Computed values

When wurtzite AlN alloyed with Sr and Ti at 25% and 25% of the cation sites, respectively (fully relaxed, single Al$_{24}$Sr$_{12}$Ti$_{12}$N$_{48}$ SQS) is calculated with LDA, the longitudinal sound speed along c at open circuit is 7.12 km/s. We ran r2SCAN on wurtzite AlN alloyed with Be and Hf at 8.33% and 8.33% of the cation sites, respectively (fully relaxed, single Al$_{40}$Be$_4$Hf$_4$N$_{48}$ SQS) and found that its longitudinal sound speed along c at open circuit is 8.98 km/s. When wz-Al$_{0.75}$Sc$_{0.25}$N with a cation-site Ga concentration of 8.33% (fully relaxed, single Al$_{32}$Sc$_{12}$Ga$_4$N$_{48}$ SQS) is calculated with PBEsol, the longitudinal sound speed along c at open circuit is 8.76 km/s. We ran r2SCAN on ZnO (wurtzite) ((0001) thin film under -3% biaxial strain) (remark: not checked against measurements) and found that its longitudinal sound speed along c at open circuit is 7.09 km/s. When wurtzite AlN alloyed with Ca and Hf at 8.33% and 8.33% of the cation sites, respectively ((0001) film, 0% biaxial strain, one Al$_{40}$Ca$_4$Hf$_4$N$_{48}$ SQS) is calculated with r2SCAN (remark: not checked against measurements), the longitudinal sound speed along c at open circuit is 8.89 km/s. When wurtzite Al0.75Sc0.25N with P on 4.17% of the anion sites (stress-free, one quasi-random Al36Sc12P2N46 cell) is calculated with PBEsol, the longitudinal sound speed along c at open circuit is 9.14 km/s. When wurtzite AlN alloyed with Mg and Ti at 16.7% and 16.7% of the cation sites, respectively ((0001) film, -3% biaxial strain, one Al$_{32}$Mg$_8$Ti$_8$N$_{48}$ SQS) is calculated with r2SCAN+rVV10 (remark: not checked against measurements), the longitudinal sound speed along c at open circuit is 10.24 km/s. We ran r2SCAN+rVV10 on wurtzite Al0.75Sc0.25N with La on 8.33% of the cation sites ((0001) film at 0% biaxial strain, one quasi-random Al32Sc12La4N48 cell) (remark: not checked against measurements) and found that its longitudinal sound speed along c at open circuit is 8.48 km/s. We ran HSE06 on wurtzite AlN alloyed with Be and Hf at 4.17% and 4.17% of the cation sites, respectively (fully relaxed, single Al$_{44}$Be$_2$Hf$_2$N$_{48}$ SQS) and found that its longitudinal sound speed along c at open circuit is 10.16 km/s. When wurtzite AlN carrying Ca on the cation sublattice at 8.33% site occupancy and O on the anion sublattice at 8.33% site occupancy (fully relaxed, single Al$_{44}$Ca$_4$N$_{44}$O$_4$ SQS) is calculated with r2SCAN, the longitudinal sound speed along c at open circuit is 10.38 km/s. We ran r2SCAN on wurtzite GaN with Li on 8.33% of the cation sites and Hf on 16.7% of the cation sites (stress-free, one quasi-random Ga36Hf8Li4N48 cell) (remark: not checked against measurements) and found that its longitudinal sound speed along c at open circuit is 6.44 km/s. When wurtzite AlN (stress-free) is calculated with HSE06, the longitudinal sound speed along c at open circuit is 11.17 km/s. When wz-Ga$_{0.75}$Sc$_{0.25}$N with a cation-site Gd concentration of 12.5% (fully relaxed, single Ga$_{30}$Sc$_{12}$Gd$_6$N$_{48}$ SQS) is calculated with PBEsol (remark: not checked against measurements), the longitudinal sound speed along c at open circuit is 6.23 km/s. When wurtzite GaN alloyed with Mg and Hf at 8.33% and 8.33% of the cation sites, respectively ((0001) film, +2% biaxial strain, one Ga$_{40}$Mg$_4$Hf$_4$N$_{48}$ SQS) is calculated with r2SCAN (remark: not checked against measurements), the longitudinal sound speed along c at open circuit is 7.06 km/s. When wurtzite AlN with B on 8.33% of the cation sites and Y on 8.33% of the cation sites (stress-free, one quasi-random Al40B4Y4N48 cell) is calculated with r2SCAN, the longitudinal sound speed along c at open circuit is 10.07 km/s. When wz-AlN with a cation-site Sc concentration of 8.33% ((0001) film, 0% biaxial strain, one Al$_{44}$Sc$_4$N$_{48}$ SQS) is calculated with PBEsol (remark: not checked against measurements), the longitudinal sound speed along c at open circuit is 10.14 km/s. When wurtzite GaN with Gd on 8.33% of the cation sites ((0001) film at +3% biaxial strain, one quasi-random Ga44Gd4N48 cell) is calculated with LDA (remark: not checked against measurements), the longitudinal sound speed along c at open circuit is 7.08 km/s. We ran r2SCAN+rVV10 on wz-AlN with a cation-site Lu concentration of 33.3% ((0001) film, 0% biaxial strain, one Al$_{32}$Lu$_{16}$N$_{48}$ SQS) (remark: not checked against measurements) and found that its longitudinal sound speed along c at open circuit is 6.63 km/s. When wurtzite GaN alloyed with Be and Ge at 8.33% and 8.33% of the cation sites, respectively (fully relaxed, single Ga$_{40}$Be$_4$Ge$_4$N$_{48}$ SQS) is calculated with r2SCAN+rVV10 (remark: not checked against measurements), the longitudinal sound speed along c at open circuit is 8.22 km/s. When wurtzite GaN alloyed with Mg and Zr at 8.33% and 8.33% of the cation sites, respectively ((0001) film, 0% biaxial strain, one Ga$_{40}$Mg$_4$Zr$_4$N$_{48}$ SQS) is calculated with LDA (remark: not checked against measurements), the longitudinal sound speed along c at open circuit is 7.57 km/s. We ran PBEsol on wurtzite GaN alloyed with Sr and Hf at 4.17% and 4.17% of the cation sites, respectively (fully relaxed, single Ga$_{44}$Sr$_2$Hf$_2$N$_{48}$ SQS) (remark: not checked against measurements) and found that its longitudinal sound speed along c at open circuit is 7.24 km/s. We ran PBEsol on wz-ZnO with a cation-site Ca concentration of 8.33% ((0001) film, -3% biaxial strain, one Zn$_{44}$Ca$_4$O$_{48}$ SQS) (remark: not checked against measurements) and found that its longitudinal sound speed along c at open circuit is 6.79 km/s. When wurtzite Al$_{0.67}$Sc$_{0.33}$N alloyed with Mg and Hf at 4.17% and 4.17% of the cation sites, respectively (fully relaxed, single Al$_{28}$Sc$_{16}$Hf$_2$Mg$_2$N$_{48}$ SQS) is calculated with r2SCAN, the longitudinal sound speed along c at open circuit is 8.15 km/s. We ran PBEsol on wz-Al$_{0.75}$Sc$_{0.25}$N with a cation-site Ga concentration of 16.7% ((0001) film, +2% biaxial strain, one Al$_{28}$Sc$_{12}$Ga$_8$N$_{48}$ SQS) (remark: not checked against measurements) and found that its longitudinal sound speed along c at open circuit is 8.18 km/s.